First-principles data

r²SCAN gives Ni<sub>2</sub>Cu (001) in C2/c, #15 (film thickness 10.1 Å) a γ<sub>surf</sub> of 1.85 J m-2. optB88-vdW predicts that Sr<sub>5</sub>Ga<sub>2</sub> (100) in C2/c, #15 (film thickness 9.0 Å) (remark: doubtful: it includes the strain energy of another functional's geometry) has a γ<sub>surf</sub> of 0.51 J m-2.